CdPtSn2O6 (Cmmm), uniaxially strained by +1.5% along [001], zero transverse strain; PBEsol; density of states within about 0.2 eV of the Fermi level: 0.077 states/eV per atom; energy relative to the unstrained cell: 2.287 meV/atom; uniaxial stress, positive in tension: 3.820 GPa
NaGdSe2 (R-3m), ε_biax = -1.6% in the (0001) plane; PBEsol; strain normal to the (0001) plane: 1.320 %